DFT results

1. Li$_{3}$Ni$_{4}$SbO$_{8}$ (C2/m): PBEsol+DMFT at 600 K magnetic ions' share of the states at the poorer edge of that gap 0.0 %
2. Sr$_{2}$CrMn$_{2}$As$_{2}$O$_{2}$ (I4/mmm), double counting: following, kelvin: 600: PBEsol+DMFT at 600 K magnetic ions' share of the states at the poorer edge of that gap 4 %
3. K$_{3}$NiO$_{3}$ (C2/m), double counting: following, kelvin: 600: PBEsol+DMFT at 600 K magnetic ions' share of the states at the poorer edge of that gap 56 %
4. Li$_{2}$CuO$_{2}$ (lithium cuprate) (Immm), double counting: following, kelvin: 600: PBEsol+DMFT at 600 K magnetic ions' share of the states at the poorer edge of that gap 45 %
5. Cu3(TeO3)2Br2 (C2/m): PBEsol+DMFT at 600 K magnetic ions' share of the states at the poorer edge of that gap 55 %
6. Ca$_{2}$SnVO$_{6}$ (P2$_{1}$/c), double counting: following, kelvin: 600: PBEsol+DMFT at 600 K magnetic ions' share of the states at the poorer edge of that gap 80 %
7. Ba$_{2}$CoMnO$_{6}$ (Pmma), double counting: following, kelvin: 600: PBEsol+DMFT at 600 K magnetic ions' share of the states at the poorer edge of that gap 0.0 %
8. Sr$_{5}$Mn$_{5}$O$_{13}$ (P4/m), double counting: following, kelvin: 600: PBEsol+DMFT at 600 K magnetic ions' share of the states at the poorer edge of that gap 55 %
9. Na$_{2}$CoO$_{3}$ (C2/m), double counting: following, kelvin: 600: PBEsol+DMFT at 600 K magnetic ions' share of the states at the poorer edge of that gap 0.0 %
10. Na$_{3}$CoO$_{3}$ (P$\bar{1}$): PBEsol+DMFT at 600 K magnetic ions' share of the states at the poorer edge of that gap 75 %
11. MnPSe$_{3}$ (manganese phosphorus triselenide) (R$\bar{3}$): PBEsol+DMFT at 600 K magnetic ions' share of the states at the poorer edge of that gap 7 %
12. double perovskite strontium ferromolybdate (I4/m), double counting: following, kelvin: 600: PBEsol+DMFT at 600 K magnetic ions' share of the states at the poorer edge of that gap 0.0 %
13. KNiO$_{2}$ (C2/m), double counting: following, kelvin: 600: PBEsol+DMFT at 600 K magnetic ions' share of the states at the poorer edge of that gap 52 %
14. CaFeO2Cl (C2/m): PBEsol+DMFT at 600 K magnetic ions' share of the states at the poorer edge of that gap 43 %
15. Li$_{2}$TcBr$_{6}$ (P$\bar{3}$1m), double counting: following, kelvin: 600: PBEsol+DMFT at 600 K magnetic ions' share of the states at the poorer edge of that gap 42 %
16. MnSn(BO$_{3}$)$_{2}$ (R$\bar{3}$): PBEsol+DMFT at 600 K magnetic ions' share of the states at the poorer edge of that gap 0.0 %